Simulation summary

We ran HSE06 ΔSCF on r2SCAN+rVV10 geometries on a C atom (in C5H14OSbSeSi; bonded to 2 H, O and C) of the adsorbed product of the step O-Sb(OEt)2* + Se(SiMe3)2 → O-Sb(OEt)(Se(SiMe3))* + SiMe3(OEt) (earlier: Sb(OEt)3 binds at O-H and loses OEt as EtOH) on SiO$_2$(101) (α-cristobalite, single SiOH: 4.9 nm⁻²) (0.61 nm⁻² coverage) (remark: its lab check passed, but had no case like this; the product may have lower forms; less sure, as electrons probably drifted into a level that the hole pulls down) and found that its C 1s BE (vs. E$_{vac}$ of the adsorbate-free surface, one-point calibration to experiment) is 291.95 eV.

When a C atom (bonded to 3 H and C) of intact adsorbed BuOH on OH-terminated m-ZrO$_2$($\bar{1}$11) (4.5 bridging OH nm⁻²) (0.75 nm⁻² coverage) is calculated with HSE06 ΔSCF on r2SCAN+rVV10 geometries (remark: its lab check passed, but had no case like this; a bond of the surface opens), the C 1s BE (vs. E$_{vac}$ of the adsorbate-free surface, one-point calibration to experiment) is 289.79 eV.

When a C atom (bonded to H and 2 C) of intact adsorbed acetylacetone (enol) on hydroxylated anatase TiO$_2$(001) surface (4.7 terminal OH/nm²) (0.78 nm⁻² coverage) is calculated with r2SCAN ΔSCF on r2SCAN+rVV10 geometries (remark: the real surface's full reconstruction is left out), the C 1s BE (vs. E$_{vac}$ of the adsorbate-free surface, one-point calibration to experiment) is 290.33 eV.

When a C atom (in C5H7O2; bonded to 3 H and C; C-C 1.50 Å) of reacted acetylacetone (enol) (split into C5H7O2 (on Hf) and H (on O)) on hydroxyl-covered m-HfO$_2$($\bar{1}$11) with terminal OH at 2.3/nm², bridging OH at 2.3/nm² and H$_2$O at 2.3/nm² (0.76 nm⁻² coverage) is calculated with HSE06 ΔSCF on r2SCAN+rVV10 geometries (remark: its lab check passed, but had no case like this; other products may be lower), the C 1s BE (vs. E$_{vac}$ of the adsorbate-free surface, one-point calibration to experiment) is 290.41 eV.